Calculated properties

shorted FeCAP made of (001)-oriented Pca21 Hf0.5Zr0.5O2 and Mo(110) electrodes, t = 8 cation layers, cation-ordered, Mo (bcc) strained to lattice-match the film, abrupt monodomain model, P = 0 for cubic fluorite, 1/6 excess O per outermost cation site at the upper interface | PBEsol on r2SCAN+rVV10 geometries (remark: not checked against measurements) | ferroelectric modulation of the two-interface mean electron barrier (P↑ minus P↓): 0.09 eV | energy difference between polarization states (up minus down): -0.06 J m⁻²
shorted FeCAP made of (111)-oriented Pca21 Hf0.5Zr0.5O2 and Ru(0001) electrodes, 6 cation planes thick, ordered alloy, hcp Ru strained to fit the film, abrupt single-domain model, polarization counted from cubic fluorite, with 1 O added for each outermost cation at its top interface | r2SCAN+rVV10 (remark: not checked against measurements) | ferroelectric modulation of the two-interface mean electron barrier (P↑ minus P↓): -0.09 eV | energy difference between polarization states (up minus down): -0.62 J m⁻² | top-contact voltage for zero energy difference between opposite polarizations, to linear order: 0.97 V
metal–ferroelectric–metal stack (P4mm PbTiO3 (001) film, TiN (001) electrodes, short-circuited), 16 cation planes thick, ending in TiO2 below and PbO above, rock-salt TiN strained to fit the film, abrupt single-domain model | LDA on r2SCAN+rVV10 geometries (remark: not checked against measurements; the electrode is strained by up to 8.1%; sensitive to the k-mesh; carriers spilled into the film in r2SCAN+rVV10, so barriers and fields reflect a pinned band edge, not the interface) | ferroelectric modulation of the two-interface mean electron barrier (P↑ minus P↓): 0.09 eV
wurtzite Al0.67Sc0.33N(0001) capacitor with short-circuited Al(111) electrodes, 8 cation planes thick, ordered alloy with zigzag chains of the rarer cation, fcc Al strained to fit the film, abrupt single-domain model, with 1/3 H added for each outermost cation at its top interface | LDA on r2SCAN+rVV10 geometries (remark: not checked against measurements; an electrode reconstructed) | ferroelectric modulation of the two-interface mean electron barrier (P↑ minus P↓): -0.22 eV | energy difference between polarization states (up minus down): -0.01 J m⁻²